Calculated properties

[optB88-vdW//rev-vdW-DF2] H₂O₂(ads) → OOH(ads) + H(ads) on Ir(111) at a CO precoverage of 7.8 nm⁻², 1.03 nm² of surface per periodic cell (remark: the same calculation in rev-vdW-DF2 missed its lab check on clean surfaces' barriers; the layer rearranges into a higher form than its reference, and a lower one may exist; it binds differently on the clean surface): ΔEa,app (covered − clean), with gas-phase reference states = 0.26 eV
[HSE06 ΔSCF on r2SCAN+rVV10 geometries] bare monoclinic ZrO2(-111), Cl atom (in Cl3Ti; bonded to Ti, and to Zr of the surface) of the adsorbed product of the step TiCl3* → TiCl2* + Cl* (earlier: TiCl4 dissociates at its bond to Cl), coverage 0.75 per nm² (remark: not checked against measurements; the product may have lower forms): Cl 2p3/2 BE shift (reference: Cl attached to Ti in TiCl₄ vapor) = -1.63 eV
[ωB97X-D3(BJ)] product-side complex of the gas-phase protolysis Al(N(CH₃)₂)3 + PH₃ = Al(N(CH₃)₂)2(PH₂) + HN(CH₃)₂, singlet state: ΔS with respect to the free reactants at 298 K and 1 bar = -135.2 J/(mol K), sum of Hirshfeld atomic charges Σq over the fragment from reactant 1 = 0.09 e
[RPBE//r2SCAN+rVV10] (0001) face of beta-Si₃N₄ carrying 6.0 OH and 6.0 NH groups per square nanometer, etch step (*N)2(*NH)SiF + HF(g) → (*N)(*NH)SiF2 + *NH (HF breaking the Si-N back bond (to *N), with a neighbouring group of the surface as the proton's relay), computational cell spanning 1.50 nm² in the surface plane (remark: not checked against measurements; the surface is metastable, as it has a lower form): adsorption energy ΔE_ads of the unreacted species (more negative = more strongly bound) = -0.30 eV, ΔE_rxn from isolated reactants to product = 0.90 eV, E(product) − E(separated reactants) at the best site found = 0.12 eV
[G0W0@ωB97X-D3(BJ)//ωB97X-D3(BJ)] gaseous BCl3(OH2), name: aquatrichloroboron (remark: not checked against measurements): binding energy of occupied level 10 counted down from the HOMO, degenerate levels counted once = 22.0 eV, binding energy of occupied level 11 counted down from the HOMO, degenerate levels counted once = 24.9 eV, binding energy of occupied level 12 counted down from the HOMO, degenerate levels counted once = 26.1 eV, binding energy of occupied level 13 counted down from the HOMO, degenerate levels counted once = 35.8 eV
[HSE06 on r2SCAN geometries] amorphous In-Ga-Zn-O (In:Ga:Zn = 1:4:1), In atom (bonded to 5 O; 3.10 Å from the defect) at interstitial H (charge -1; as H on metal; nearest metals Ga at 1.7 Å, Ga at 1.8 Å, Ga at 2.6 Å, Zn at 2.7 Å and In at 3.1 Å) (remark: such values missed their lab check, which had only other elements; a learned potential made the glass; usually not the lowest form at this charge): C_Q (e²qQ/h) of ¹¹⁵In = 324 MHz
[RPBE] Al₂La (Fd3̄m), (V_{Al}–Cᵢ) defect complex (remark: not checked against measurements; probably only metastable against splitting into two defects): relative formation energy of C (most stable site = 0) under extreme Al-rich conditions, at which a native defect forms at no energy cost = 2.28 eV, relative formation energy of C (most stable site = 0) under extreme La-rich conditions, at which a native defect forms at no energy cost = 0.79 eV, relative formation energy of C (most stable site = 0) at chemical potentials midway between the two limits = 1.37 eV
[HISS + one-dimensional multiphonon theory with HSE06 coupling] ferroelectric orthorhombic hafnium(IV) oxide, Si_{Hf}, M_tot = 0 μ_B at q = 0, M_tot = 1 μ_B at q = -1, metastable state at q = 0 (remark: the carrier changes its orbital on the way; from an extrapolated curve; such values missed their lab check badly, and real capture can be far faster): direct nonradiative multiphonon electron capture cross section at T = 300 K, initial charge state 0 = 1.9e-16 cm²